Computed values

formula & symmetry & theory & result \\
\hline
trigonal In$_{2}$Zn$_{2}$Au$_{4}$Ba$_{3}$ & P$\bar{3}$m1 & r2SCAN & absorptive part of the interband relative permittivity at 0.5 eV 82; absorptive part of the interband relative permittivity at 0.75 eV 33; absorptive part of the interband relative permittivity at 1 eV 25; absorptive part of the interband relative permittivity at 1.25 eV 19; absorptive part of the interband relative permittivity at 1.5 eV 16; absorptive part of the interband relative permittivity at 2 eV 12 \\
rhombohedral GaCuPdCa & R3m & r2SCAN & absorptive part of the interband relative permittivity at 3 eV 5.1; absorptive part of the interband relative permittivity at 5 eV 5.4 \\
tetragonal Sn$_{4}$Pt$_{3}$MgBa$_{2}$ & P$\bar{4}$m2 & r2SCAN & absorptive part of the interband relative permittivity at 3 eV 7.9; absorptive part of the interband relative permittivity at 5 eV 6.9 \\
Mg2Pt5Cu & I4/mmm & r2SCAN & absorptive part of the interband relative permittivity at 3 eV 11; absorptive part of the interband relative permittivity at 5 eV 5.5 \\
double perovskite ReLuBa$_{2}$O$_{6}$ & - & r2SCAN & absorptive part of the interband relative permittivity at 0.5 eV 0.48; absorptive part of the interband relative permittivity at 0.75 eV 0.03; absorptive part of the interband relative permittivity at 1 eV 0.04; absorptive part of the interband relative permittivity at 1.25 eV 2.5; absorptive part of the interband relative permittivity at 1.5 eV 7.5; absorptive part of the interband relative permittivity at 2 eV 0.02 \\
SrPd2Ga3 & Cmcm & r2SCAN & absorptive part of the interband relative permittivity at 0.5 eV 69; absorptive part of the interband relative permittivity at 0.75 eV 44; absorptive part of the interband relative permittivity at 1 eV 20; absorptive part of the interband relative permittivity at 1.25 eV 15; absorptive part of the interband relative permittivity at 1.5 eV 16; absorptive part of the interband relative permittivity at 2 eV 19 \\
BaBiO3 & Imma & r2SCAN & absorptive part of the interband relative permittivity at 3 eV 2.1; absorptive part of the interband relative permittivity at 5 eV 3.0 \\
cubic SnNiNb & F$\bar{4}$3m & r2SCAN & absorptive part of the interband relative permittivity at 3 eV 18; absorptive part of the interband relative permittivity at 5 eV 8.8 \\
trigonal Al$_{2}$Zn$_{2}$MgBa & P$\bar{3}$m1 & r2SCAN & absorptive part of the interband relative permittivity at 3 eV 11; absorptive part of the interband relative permittivity at 5 eV 3.8 \\
orthorhombic InPt$_{3}$Mg$_{2}$La$_{3}$ & Amm2 & r2SCAN & absorptive part of the interband relative permittivity at 3 eV 8.9; absorptive part of the interband relative permittivity at 5 eV 7.9 \\
rhombohedral ZrMgAs$_{2}$ & R$\bar{3}$m & r2SCAN & absorptive part of the interband relative permittivity at 3 eV 7.4; absorptive part of the interband relative permittivity at 5 eV 9.3 \\
tetragonal RuNb$_{3}$ & P4/mmm & r2SCAN & absorptive part of the interband relative permittivity at 3 eV 17; absorptive part of the interband relative permittivity at 5 eV 15 \\
tetragonal In$_{3}$Pd$_{12}$Nb & P4/mmm & r2SCAN & absorptive part of the interband relative permittivity at 3 eV 16; absorptive part of the interband relative permittivity at 5 eV 5.9 \\
La3Pt3Bi4 & I-43d & r2SCAN+rVV10 & absorptive part of the interband relative permittivity at 3 eV 16; absorptive part of the interband relative permittivity at 5 eV 10 \\
monoclinic Pd$_{2}$Ca$_{2}$P & C2/c & r2SCAN & absorptive part of the interband relative permittivity at 0.5 eV 31; absorptive part of the interband relative permittivity at 0.75 eV 24; absorptive part of the interband relative permittivity at 1 eV 21; absorptive part of the interband relative permittivity at 1.25 eV 20; absorptive part of the interband relative permittivity at 1.5 eV 19; absorptive part of the interband relative permittivity at 2 eV 14 \\
rhombohedral AlIn$_{2}$Ca$_{4}$ & R$\bar{3}$m & r2SCAN & absorptive part of the interband relative permittivity at 3 eV 6.8; absorptive part of the interband relative permittivity at 5 eV 3.5 \\
hexagonal La$_{3}$BaSe$_{4}$ & P6$_{3}$/mmc & r2SCAN+rVV10 & absorptive part of the interband relative permittivity at 0.5 eV 37; absorptive part of the interband relative permittivity at 0.75 eV 17; absorptive part of the interband relative permittivity at 1 eV 7.6; absorptive part of the interband relative permittivity at 1.25 eV 2.5; absorptive part of the interband relative permittivity at 1.5 eV 1.8; absorptive part of the interband relative permittivity at 2 eV 2.1 \\
RuPd & P4/nmm & r2SCAN & absorptive part of the interband relative permittivity at 0.5 eV 136; absorptive part of the interband relative permittivity at 0.75 eV 80; absorptive part of the interband relative permittivity at 1 eV 85; absorptive part of the interband relative permittivity at 1.25 eV 69; absorptive part of the interband relative permittivity at 1.5 eV 55; absorptive part of the interband relative permittivity at 2 eV 37 \\
tetragonal GaRu$_{2}$Y$_{3}$ & P4/mmm & r2SCAN & absorptive part of the interband relative permittivity at 3 eV 13; absorptive part of the interband relative permittivity at 5 eV 8.7 \\
orthorhombic La$_{2}$GeS$_{5}$ & Pbam & r2SCAN & absorptive part of the interband relative permittivity at 3 eV 5.0; absorptive part of the interband relative permittivity at 5 eV 10 \\
tetragonal Ag$_{2}$SrSi$_{2}$ & P4/nmm & r2SCAN & absorptive part of the interband relative permittivity at 0.5 eV 58; absorptive part of the interband relative permittivity at 0.75 eV 29; absorptive part of the interband relative permittivity at 1 eV 23; absorptive part of the interband relative permittivity at 1.25 eV 20; absorptive part of the interband relative permittivity at 1.5 eV 16; absorptive part of the interband relative permittivity at 2 eV 7.0 \\
rhombohedral AlZn$_{2}$Au$_{4}$Mg & R$\bar{3}$m & r2SCAN & absorptive part of the interband relative permittivity at 3 eV 5.9; absorptive part of the interband relative permittivity at 5 eV 2.9 \\
YSc2Al6 & P6/mmm & r2SCAN & absorptive part of the interband relative permittivity at 3 eV 20; absorptive part of the interband relative permittivity at 5 eV 7.5 \\
orthorhombic PtTa$_{2}$Ti & Ama2 & r2SCAN & absorptive part of the interband relative permittivity at 0.5 eV 84; absorptive part of the interband relative permittivity at 0.75 eV 58; absorptive part of the interband relative permittivity at 1 eV 45; absorptive part of the interband relative permittivity at 1.25 eV 48; absorptive part of the interband relative permittivity at 1.5 eV 48; absorptive part of the interband relative permittivity at 2 eV 37 \\